{"compound": "amorphous ternary oxide containing indium and gallium in a mole ratio of 1 to 2", "system": "O atom (neighbours Ga at 1.81 Å (which has 4 O), Ga at 1.90 Å (5 O), In at 2.08 Å (5 O)), pristine, quenched model 8, 1 eV broadening, energies calibrated against the measured ZnO peak", "method": "r2SCAN with half a core hole", "remark": "such values missed their lab check; a learned potential made the glass", "E_onset (O K-edge, σ = 0.25 Mb) [eV]": 532.33, "O K-edge XAS centroid (528–548 eV) [eV]": 539.35, "X-ray absorption peak energy Ep (O K edge, 1st of 3 peaks) [eV]": 534.9, "O K-edge absorption peak energy (2nd of 3 peaks) [eV]": 536.6, "O K-edge photoabsorption peak location (no. 3 of 3) [eV]": 541.3}
{"compound": "Ca-Si co-doped wurtzite AlN with 16.7% Ca and 16.7% Si on the cation sites", "system": "(0001)-oriented film at +3% epitaxial strain, biaxial, one Al32Ca8Si8N48 special quasirandom structure, uniform switching through the hexagonal layered (h-BN-type) phase", "method": "GGA-PBEsol", "remark": "the same calculation in r2SCAN+rVV10 missed its lab check; real films switch at far lower fields", "homogeneous-switching coercive field from the path's steepest slope, forward [MV/cm]": 26.9, "intrinsic Ec from the steepest slope of the path (backward) [MV/cm]": 26.8}
{"compound": "gas-phase dissociative electron attachment e⁻ + Se(NHMe)(NEtMe) → Se(NEtMe)⁻ + NHMe", "method": "r2SCAN-D4//ωB97X-D3(BJ)", "remark": "not checked against measurements", "thermochemical threshold at 0 K [eV]": 0.39}
{"compound": "baddeleyite-type HfO2", "system": "hydrogen-titanium pair (H_i–Ti_Hf), spin magnetic moments of 1 and 0 μB in charge states 0 and -1, respectively, metastable in charge state 0", "method": "r²SCAN", "remark": "one charge is never the lowest (negative U); from an extrapolated curve; such values missed their lab check", "ΔE_rel at q = -1, initial geometry q = 0 [eV]": 2.89}
{"compound": "α-Al2O3", "space_group": "R-3c", "system": "Hf on Al's site next to interstitial H, net spin 0 μB at charge 0 and 1 μB at charge -1", "method": "r²SCAN", "remark": "such values missed their lab check", "ΔE_rel at q = 0, initial geometry q = -1 [eV]": 1.18, "Huang–Rhys factor S for relaxation in charge state 0 from the geometry of charge state -1": 16, "ħω_eff, charge state q = 0, along the 0/-1 configuration coordinate [meV]": 65, "ħω_eff, charge state q = -1, along the 0/-1 configuration coordinate [meV]": 62, "emission linewidth at 0 K for hole capture by the -1 charge state [eV]": 0.73}
{"compound": "amorphous ternary oxide containing indium and zinc in a mole ratio of 1 to 1", "system": "In atom (neighbours O at 2.11, 2.12, 2.15 and 2.15 Å; H at 1.88 Å; nearest metal In at 3.19 Å; 1.88 Å from the defect) at interstitial H (charge -1; as H on metal; nearest metals In at 1.9 Å, In at 2.0 Å, In at 2.6 Å, In at 3.2 Å and In at 3.5 Å)", "method": "LAK ΔSCF on r2SCAN geometries", "remark": "not checked against measurements; a learned potential made the glass; usually not the lowest form at this charge; without the cell's charged background, about 0.2 eV higher per unit of positive charge", "In 3d core-level binding energy shift relative to the In average in the defect-free film [eV]": -0.10}
{"compound": "standard-density a-SiO2 network prepared by the bond-switch technique", "system": "one HCl molecule, at one cell's bottleneck, in a ring of 7 Si and 7 O atoms, centred 2.36 Å from the nearest atom of the undisturbed glass, closest contact H to O 1.47 Å, at the transition state", "method": "r2SCAN+rVV10", "remark": "the glass is a bond-switching model", "rigid-host harmonic ω_max of the guest [cm^-1]": 2340, "2nd highest harmonic vibrational wavenumber of the guest in the rigid glass [cm^-1]": 730, "3rd highest harmonic frequency of the guest (host atoms fixed) [cm^-1]": 530, "4th highest harmonic eigenfrequency of the guest with the glass immobilised [cm^-1]": 260, "5th highest harmonic eigenfrequency of the guest with the glass immobilised [cm^-1]": 200}
{"compound": "excess Mo atom in non-crystalline Sc2O3", "system": "charge state +4, EF at midgap, averaged over the lowest-energy site of each cell", "method": "HSE06 on r2SCAN geometries", "remark": "not checked against measurements; a learned potential made the glass", "E_sol vs. isolated Mo atom [eV]": -6.53}
{"compound": "(0001) face of beta-Si3N4 bearing 6.0 NH2 and 6.0 NH species per square nanometre", "system": "Si atom (in a molecule with no bond to the surface; bonded to 3 O and C) of intact adsorbed SiPh(OMe)3, surface concentration Γ = 0.67 nm⁻²", "method": "HSE06 ΔSCF on r2SCAN+rVV10 geometries", "remark": "not checked against measurements", "core-level Si 2p3/2 binding-energy shift relative to Si bonded to 3 O and C in gaseous SiPh(OMe)3 [eV]": -0.53}
{"compound": "InAlP2:Si (space group P-4m2) with Si substituting 6.25% of P, [Si_P] = 1.4×10²¹ cm⁻³", "system": "ordered alloy, neutral dopants in a periodic supercell, undoped r2SCAN lattice parameters, without SOC", "method": "LAK on r2SCAN geometries", "remark": "not checked against measurements", "EC at 0.21 of ΓZ minus E_CBM (undoped host) [eV]": 0.137, "doping-induced change in the separation from the CB minimum of the conduction valley at 0.21 along Γ→Z [eV]": 0.001, "energy of the R-point conduction-band valley above the conduction-band minimum (undoped host) [eV]": 0.324, "variation with doping of Ec,R − E_CBM [eV]": 0.007}
{"compound": "O_i in a-In-Ga-Zn-O (In:Ga:Zn = 1:4:1)", "system": "where, in charge state 0, a peroxide bond joins an O lying 1.94 Å from Ga and 2.22 Å from In to an O lying 1.93 and 2.27 Å from two Ga atoms", "method": "DD-PBE0", "remark": "a learned potential made the glass; not checked against measurements, and a related check on crystals missed; a single hole may be bound too weakly; one site in one model; a lower form of another sort isn't counted", "(0/-1) CTL below the CBM [eV]": 1.93, "(-1/-2) CTL below the CBM [eV]": 2.45, "(0/-1) CTL above the VBM [eV]": 2.30, "(-1/-2) CTL above the VBM [eV]": 1.78}
{"compound": "product complex (PC) for SiF3NH2 + NH3 → SiF2(NH2)2 + HF (protolysis, gas phase)", "system": "singlet spin state", "method": "ωB97X-D3(BJ)", "entropy relative to the separated reactants at 298 K and 1 bar [J/(mol K)]": -141.2, "Hirshfeld group charge Q of the atoms originating from the first reactant [e]": -0.15}